Compound & Space group & Theory & Cell volume per atom [A^3/atom] \\
\hline
NaMgVO4 & Cmcm & CHGNet 0.3.0 (machine-learned potential) & 12.4 \\
rhombohedral In₂Ga₂Te₃S & R3m & MACE-MPA-0+D3(BJ) (machine-learned potential) & 29.4 \\
monoclinic In₂Ga₄As₅N & Cm & PBE+D3 & 22.9 \\
Mg2Zn & C2/c & DFT-PBE & 19.6 \\